Computed values

A (110)-oriented surface of diamond (C) (H-terminated 6.3 Å slab) was studied in DFT-PBEsol, where its ionisation energy equals 3.30 eV.
A sheet of Sb2SSeTe was studied in PBE0@PBE (remark: doubtful), where its ionisation energy equals 5.64 eV.
A sheet of Pt3SSe5 was studied in DFT-r2SCAN (remark: doubtful), where its ionisation energy equals 5.93 eV.
corundum-type In<sub>2</sub>O<sub>3</sub> (0001) [R-3c] (d<sub>slab</sub> = 4.9 Å) was studied in DFT-r2SCAN, where its ionisation energy equals 5.78 eV. When In2O3 (Ia-3) is measured, the ionisation energy is 8.15 eV.
SnNaN (11-20) [P6<sub>3</sub>mc] (d<sub>slab</sub> = 6.6 Å) was studied in DFT-PBEsol, where its ionisation energy equals 3.43 eV.
ordered Sc<sub>0.6</sub>Al<sub>0.4</sub>N (010) [Immm] (d<sub>slab</sub> = 4.4 Å) was studied in DFT-r2SCAN, where its ionisation energy equals 3.92 eV.
The (110) surface of Mg2SnZnO4 [I4mm] (8.7 Å film) was studied in DFT-PBE, where its ionisation energy equals 4.68 eV.
GaAs (110) (d<sub>slab</sub> = 6.0 Å) was studied in PBE+SOC, where its ionisation energy equals 4.89 eV. Experiment gives it an ionisation energy of 5.5 eV (zinc blende, single crystal, (110) face, cleaved in UHV).
The (100) surface of theta-Al2O3 [C2/m] (11.5 Å film) was studied in rSCAN, where its ionisation energy equals 7.34 eV.
Within DFT-r2SCAN, the (0001) surface of hexagonal La2O3 [P-3m1] (6.0 Å film) is found to have an ionisation energy of 5.79 eV.
A nanosheet of AgP<sub>2</sub>BiSe<sub>6</sub> [R-3] (thickness 1 layer) was studied in r2SCAN+rVV10 (remark: doubtful), where its ionisation energy equals 5.85 eV.
A sheet of In2SeS [P-3m1] (3 layers) was studied in DFT-r2SCAN (remark: doubtful), where its ionisation energy equals 5.92 eV.
Within DFT (LDA), the (10-10) surface of ScInAl2O6 [P-3m1] (11.2 Å film) is found to have an ionisation energy of 6.07 eV.
A nanosheet of GeBiSbSe<sub>4</sub> [R3m] (thickness 1 layer) was studied in PW91 (remark: doubtful), where its ionisation energy equals 5.71 eV.
α-MgH<sub>2</sub> (001) [P4<sub>2</sub>/mnm] (d<sub>slab</sub> = 9.0 Å) was studied in DFT-HSE06, where its ionisation energy equals 6.18 eV.
Cd<sub>2</sub>BaP<sub>2</sub> (10-11) [P-3m1] (d<sub>slab</sub> = 10.3 Å) was studied in RPBE, where its ionisation energy equals 3.50 eV.
Within DFT-PBEsol, a (10-11) film of Te (about 10 Å thick, with S for the outermost Te) is found to have an ionisation energy of 5.40 eV.
ZnSiN<sub>2</sub> (11-20) [R3m] (d<sub>slab</sub> = 6.1 Å) was studied in optB88-vdW, where its ionisation energy equals 5.84 eV.
A nanosheet of 2H-WTe<sub>2</sub> (3-layer stack) was studied in optB86b-vdW, where its ionisation energy equals 4.80 eV.
Within PBE+D3, a sheet of BiSbTe3 [P2/m] (2 layers) is found to have an ionisation energy of 4.80 eV.
Within PBE0, orthorhombic BaH<sub>2</sub> (010) (d<sub>slab</sub> = 8.2 Å) is found to have an ionisation energy of 4.58 eV.
Within revPBE, a sheet of MoSSe [P-3m1] (2 layers) is found to have an ionisation energy of 5.61 eV.
TiSiC<sub>2</sub> (10-10) [P6<sub>3</sub>mc] (d<sub>slab</sub> = 14.0 Å) was studied in DFT-PBE, where its ionisation energy equals 4.80 eV.
Within DFT (LDA), a sheet of Pb3SnO4 [Pm] (2 layers) (remark: doubtful) is found to have an ionisation energy of 5.21 eV.
Within DFT-r2SCAN, InN (10-10) (d<sub>slab</sub> = 12.3 Å) is found to have an ionisation energy of 5.27 eV.
Within DFT-PBE, SnCdLi<sub>2</sub>Ge<sub>2</sub> (11-20) [R3m] (d<sub>slab</sub> = 4.5 Å) is found to have an ionisation energy of 3.68 eV.
monoclinic Be3ZnSTeSe2 (0 1 0) [Cm] (slab thickness = 11.4 Å) was studied in DFT-PBEsol, where its ionisation energy equals 5.87 eV.
ordered In<sub>0.6</sub>Al<sub>0.4</sub>P (100) [I-4m2] (d<sub>slab</sub> = 6.1 Å) was studied in DFT-PBEsol, where its ionisation energy equals 5.25 eV.
Within r2SCAN+D3(BJ)-ATM, the (110) surface of rutile GeO2 [P42/mnm] (9.4 Å film) is found to have an ionisation energy of 8.00 eV.
The (11-20) surface of Ga2PBi [R3m] (4.2 Å film) was studied in DFT-PBE, where its ionisation energy equals 4.92 eV.
Within PW91, ordered In<sub>0.5</sub>Ga<sub>0.5</sub>P<sub>0.25</sub>As<sub>0.75</sub> (010) [Cm] (d<sub>slab</sub> = 6.2 Å) is found to have an ionisation energy of 5.01 eV.
Within DFT-PBE, a (001)-oriented surface of sanmartinite (WZnO<sub>4</sub>) (d<sub>slab</sub> = 5.0 Å) is found to have an ionisation energy of 7.82 eV.